According to DFT-r2SCAN, a sheet of Sn2CO2 (both in-plane lattice constants changed by +3%) has a valence band maximum below the vacuum level of 7.19 eV. Experiment gives unstrained Sc3AlN (cubic, Pm-3m) a Young's modulus of 249 GPa. According to DFT-r2SCAN, inverse perovskite Sc3AlN (in the unit cell of Sc3InN) has a mean density of states in a window of roughly ±0.2 eV centred on EF of 0.478 states/eV per atom, a Hill-averaged shear modulus GH of 84.80 GPa, an E_VRH of 198.4 GPa, a C11 of 209.3 GPa, a C12 of 45.60 GPa and a C44 of 86.81 GPa. As measured, GaP (F-43m) has a Debye temperature of 446 K (300 K). At the PBEsol+D3(BJ) level, 2H-GaP shows a ΘD (elastic) of 426.2 K. According to DFT-r2SCAN, Hf2TiGeO8 [Cm] has a minimum first-shell coordination distance d_min of O of 1.744 Å and a longest O–X distance (X = first-shell neighbor) of 2.260 Å. At the PET-OMAD-S (machine-learned potential) level, TlAlPAs [R3m] shows a C44 of 24.57 GPa, a Poisson's ratio νH in the Hill approximation of 0.293, a speed of sound (longitudinal, polycrystalline) of 4.209 km/s, a polycrystalline transverse sound velocity of 2.279 km/s and a ΘD (elastic) of 259.2 K. At the DFT-PBEsol level, HfZr2TiO8 [Pm] (-2.4% biaxial strain in the (001) plane) shows a harmonic average of the effective mass of holes over crystal directions of 1.693 mₑ, an energy relative to the unstrained structure of 11.25 meV per atom and an average in-plane stress (σxx + σyy)/2 (tensile > 0) of -6.783 GPa. According to DFT-PBE, MnZnP4 [P2_1/c, #14] has a theoretical gap between occupied and unoccupied bands at the sampled k-points (may overestimate the band gap, reported as 0 below 0.1 eV) of 0.20 eV. In the lab, AgCl (phase not stated) shows a smallest direct gap of 5.46 eV (4.2 K, exciton peak plus binding energy, optical absorption). At the HSE06@PBE level, zinc-blende AgCl shows a theoretical lowest direct band-gap energy E_dir of 2.734 eV. According to DFT-r2SCAN, In3AsSb2 [P3m1, #156] (remark: doubtful: it includes the strain energy of another functional's geometry) has a heat of formation of -0.27 eV per atom. At the PBE+D3(BJ) level, P-AuBr (under uniaxial strain of -1.5% in the [100] direction) shows a min. optical phonon freq. at Γ (imag. as negative) of 21.24 cm^-1. At the DFT-PBEsol level, ScAlO3 [Cm, #8] shows a harmonic average of the effective mass of holes over crystal directions of 3.247 mₑ. According to SevenNet-l3i5 (machine-learned potential), In2SbF [P4/nmm, #129] has a volume of 26.3 Å3/atom. At the DFT-r2SCAN level, Nb2Mo4IrPt [Pm, #6] (under uniaxial strain of -0.8% in the [010] direction) shows a mean density of states in a window of roughly ±0.2 eV centred on EF of 1.010 states/eV per atom, an energy relative to the unstrained structure of 1.435 meV per atom and a tension-positive uniaxial stress of -3.482 GPa. According to DFT-PBE, Al2AsSb [Cm, #8] (Cm ordered phase, 44% dissimilar pairs) has a heat of formation of -0.30 eV per atom. At the DFT-PBE level, CrNbO2S2 [Cmmm] shows a mean density of states in a window of roughly ±0.2 eV centred on EF of 0.396 states/eV per atom, a spin polarization near the Fermi level of 43.18 % and a maximum local spin moment of 2.647 μB. According to rSCAN, MgSiSb2 [P4/mmm, #123] (remark: doubtful) has a mean carrier speed at the Fermi energy of 8.953 10⁵ m/s. According to DFT-r2SCAN, CsRbPt3S4 [Cmcm, #63] has a harmonic average of the effective mass of holes over crystal directions of 1.237 mₑ and a relative energy vs. Fmm2 ordering of 0.289 meV per atom. At the DFT-r2SCAN level, a sheet of MoW3Se6Te2 (uniaxial strain εyy = -1%, y in-plane and ⊥ shortest lattice vector) (remark: doubtful) shows a CBM depth below vacuum of 3.41 eV. According to DFT-PBEsol, GeSi2N4 [Cc] has a CBM effective mass of 0.56 mₑ. According to DFT-PBE, W4SeS7 [Cm, #8] (ε_biax = -3.6% in the (100) plane, all other strains zero) has a harmonic average of the effective mass of holes over crystal directions of 0.781 mₑ. At the DFT-PBE level, TaCoC [Pmma, #51] shows a magnetic moment of 0.11 μ_B/atom. According to DFT-r2SCAN, wurtzite SiGe [P6_3mc, #186] ((0001) in-plane biaxial strain of +3%) has an energy relative to the unstrained structure of 24.38 meV per atom and an average in-plane stress (σxx + σyy)/2 (tensile > 0) of 5.716 GPa. According to GFN1-xTB (tight binding), B6N5As [R32, #155] has a min. optical phonon freq. at Γ (imag. as negative) of -200.3 cm^-1. Measurements on CrTe (P63/mmc) find a saturation moment per atom of 1.2 μB. According to DFT-PBE, NiAs-type CrTe (remark: not the ground state) has a magnetic moment of 0.00 μ_B/atom. At the PBE+U level, Ti4TeS3 [P-6m2] shows a volume of 17.0 Å3/atom. According to BLYP, Sc4AlN5 [R-3m] has a heat of formation of -2.02 eV per atom. At the DFT-PBEsol level, Hg2Cd2O3Te [P4/mmm] (remark: doubtful) shows a c-axis length of 9.836 Å. According to WC, Fe3Ni4Hg [Pmmm, #47] has a theoretical bandgap energy of 0.00 eV. According to PET-OMat-S (machine-learned potential), Li2IrMoO6 [R-3, #148] (remark: without LO-TO splitting) has a highest optical phonon frequency at Γ of 783 cm^-1. According to DFT-PBEsol, AuPd3In4 [P3m1] (on the lattice of AuCu3In4) has a nearest-neighbor distance averaged over all atoms of 2.701 Å and an average distance from the Pd site to its 6 nearest neighbors of 2.701 Å. At the DFT-PBE level, ilmenite NaBiO3 shows a CBM effective mass of 0.36 mₑ. At the DFT-r2SCAN level, ThCu2Sn2 [P4/nmm, #129] ((001) in-plane biaxial strain of -2%) shows a mean density of states in a window of roughly ±0.2 eV centred on EF of 0.228 states/eV per atom, an energy relative to the unstrained structure of 7.006 meV per atom and an average in-plane stress (σxx + σyy)/2 (tensile > 0) of -2.976 GPa.